DFT results

Compound & Space group & System & Method & Remark & Result \\
\hline
beta-silicon nitride & P6₃/m & Rh dopant on a Si site (Rh_Si), charge +1, atom: Si with 4 N at 1.71 to 1.75 Å, 2.9 Å from the defect & r²SCAN & - & Si Bader charge q (ground state) 3.08 e; Bader charge difference Δq of Si (defective minus pristine crystal) 0.00 e \\
amorphous InGaZnO4 (cooled at 3 K/ps) & - & O atom (bonded to 2 In and 1 Zn; 1.74 Å from the defect) at interstitial H (charge +1; as a hydroxyl; nearest metals Zn at 2.4 Å, Zn at 2.5 Å, In at 2.6 Å, Ga at 2.9 Å and In at 3.0 Å) & LAK on r²SCAN geometries & such values missed their lab check; a learned potential made the glass; includes a lasting rearrangement of the glass & ¹⁷O quadrupole coupling C_Q (eQV_zz/h) 4.23 MHz \\
gas-phase reaction Mo(MeCp)(CO)2(NO) + C6H5OH → Mo(OC6H5)(CO)2(NO) + MeCpH & - & second reactant: a molecular model of a phenolic hydroxyl; surface modeled: an oxidised carbon mask, or a resist; MeCpH: 1-methylcyclopentadiene & PBE0-D3(BJ)//ωB97X-D3(BJ) & not checked against measurements; the saddle lies below the separated products & Δ‡H at 298 K (singlet PES, referenced to separated reactants) 103.5 kJ/mol \\
MoP & P-6m2 & free-standing 3.08 nm thick (10-10) film, 22 atomic layers, unlike faces with the top one P-terminated, 300 K, current along [0001], by projection on atomic spheres & r²SCAN & - & fraction of the ballistic conductance carried by surface states (more than 75% of their weight within 5 Å of the surface) 10 % \\
intermediate in the aqueous oxidation of the Si-Si bond of Si(SiH3)(OH)2-SiH3 (a cluster model of silicon) by H2O2 with H3O⁺ & - & 3 further explicit waters, etchant at 1 mol/L, its parts already together, multistep oxidation; at this point: adduct & ωB97M-V/SMD//B3LYP-D4 & - & Wiberg index of the scissile Si–Si bond to the leaving group 0.94; partial charge on the central Si from IAO population analysis 1.00 e; IAO charge on the leaving Si 0.37 e \\
gas-phase dissociative ionization e⁻ + Me2S2 → CH3SSCH2⁺ (rearranged) + H + 2 e⁻ & - & parent molecule: dimethyl disulfide & r²SCAN-D4//ωB97X-D3(BJ) & not checked against measurements & thermochemical threshold at 0 K 10.74 eV \\
SiO₂/Si₃N₄ & - & N atom (bonded to 3 Si at 1.72 to 1.91 Å; 1.9 Å from the defect's centre; 5.0 Å into the amorphous Si3N4 from the interface) at a Si dangling bond (backed by three N) (charge -1; 6.9 Å into the amorphous Si3N4 from the interface) in a stack & r²SCAN ΔSCF on HSE06 geometries & atoms' shifts narrowly missed their lab check; one small model of the interface & E_B(N 1s, with defect) − E_B(N 1s, same atom without defect) -1.42 eV \\
reaction HMe-amd* → Me-amd* + H* on Si-terminated IrSi(011) (axes b < a < c) & - & HMe-amd: N,N'-dimethylacetamidine, Me-amd: N,N'-dimethylacetamidinate & harmonic transition-state theory on RPBE//rev-vdW-DF2 & - & log10 of the rate constant of the forward reaction in s⁻¹ at 200 °C 6.0; log10 of the rate constant of the forward reaction in s⁻¹ at 300 °C 7.3; log10 of the rate constant of the forward reaction in s⁻¹ at 400 °C 8.1; 300 °C reverse rate constant per site at unit coverages, log10(k/s⁻¹) 5.9; log10 of the reactive uptake coefficient per gas-surface collision at T = 300 °C -1.3 \\
gas-phase EI fragmentation AsO₂Cl + e⁻ → [AsO₂]⁺ + Cl + 2e⁻ & - & - & B2GP-PLYP-D3(BJ)//ωB97X-D3(BJ) & not checked against measurements & thermochemical threshold at 0 K 13.30 eV \\
CH₃CH* → CH₂CH* + H* on Ru(101̄5) & - & - & harmonic transition-state theory on rev-vdW-DF2 & this method missed its lab check on barriers & log10 of the rate constant of the forward reaction in s⁻¹ at 200 °C 10.8; log10 of the rate constant of the forward reaction in s⁻¹ at 300 °C 11.0; log10 of the rate constant of the forward reaction in s⁻¹ at 400 °C 11.2; 300 °C reverse rate constant per site at unit coverages, log10(k/s⁻¹) 6.8 \\
ordered Hf₀.₅Zr₀.₅O₂ & Pc & oxygen divacancy (V_O–V_O), polar orthorhombic phase, Hf and Zr in alternate (001) planes, charge -2, on the O site with 2 Hf at 2.04 to 2.13 Å and 1 Zr at 2.17 Å and the O site with 2 Hf at 2.13 to 2.25 Å and 2 Zr at 2.13 to 2.26 Å, atom: O with 2 Hf at 2.06 to 2.15 Å and 2 Zr at 2.06 to 2.82 Å, 4.4 Å from the defect & HSE06 ΔSCF on r²SCAN geometries & such values missed their lab check & O 1s BE shift referenced to the same crystallographic site in the pristine host -0.68 eV; O 1s XPS chemical shift vs. the mean of all oxygen sites in the defect-free crystal -0.44 eV \\
amorphous HfO₂ with 6.7 OH/nm² & - & MoO2Cl2 adsorbed on a full inhibitor layer of ethanol (bound by EtOH + OH* → C2H5O* + H2O; 5.9 per nm²), 1.19 nm² cell & transition-state theory on r²SCAN+rVV10 & not checked against measurements; one patch of a glass that a learned potential made; with estimated vibrations & common logarithm of k_des in s⁻¹ for the molecularly adsorbed species leaving intact at 250 °C 12.6 \\
the aqueous equilibrium [Cu(H2O)6]²⁺ + C2H3O2⁻ ⇌ [Cu(C2H3O2)(H2O)5]⁺ + H2O & - & ligand, in any protonation state: acetate & PBE0-D3(BJ)/SMD//B3LYP-D4 with 12 explicit outer waters & the same calculation in ωB97M-V/SMD missed its lab check; the method's mean absolute error on like measurements is 2.2 log units & base-10 logarithm of the binding constant K at 25 °C 3.8 \\
solid AsI3 & - & molecular crystal, space group R-3, 2 formula units per primitive cell & r²SCAN+rVV10//rev-vdW-DF2 & the same calculation in rev-vdW-DF2 missed its lab check on differences between like compounds; melting and decomposition are ignored; the crystal's bond lengths may be wrong, to judge by measurements; the molecule's bonding changes as it leaves the crystal; the crystal's vibrations may need more k-points & log10 vapour pressure (Pa) at 25 °C -1.1; log10 vapour pressure (Pa) at 150 °C 3.5; log10 vapour pressure (Pa) at 200 °C 4.7; log10 vapour pressure (Pa) at 250 °C 5.6; temperature giving 1 Torr saturation vapor pressure over the solid 375 K \\
pair of neutral Cr and Hf atoms in vacuum & - & lowest electronic state found, head-on collision, by centre-of-mass energy & scalar-relativistic PBE0 & not checked against measurements; lacks spin-orbit coupling, which matters here & distance of closest approach at 1 eV 1.778 Å; distance of closest approach at 3 eV 1.650 Å; distance of closest approach at 10 eV 1.462 Å; distance of closest approach at 30 eV 1.265 Å; distance of closest approach at 100 eV 1.035 Å \\
α-cristobalite SiO₂(101) with a single-silanol density of 4.9 nm⁻² & - & reaction O-SiH2I* + H → O-SiH2* + HI (ligand's removal by a hydrogen atom; following O-H* + SiH2I2 → O-SiH2I* + HI; the grafted Si is bonded to one O of the surface), 1.63 nm² cell & rev-vdW-DF2//r²SCAN+rVV10 & not checked against measurements; no saddle was found & transition-state energy above the adsorbed reactants 0.27 eV; overall ΔE‡ including the desorption step (greatest rise from any state to any that follows it) 0.27 eV \\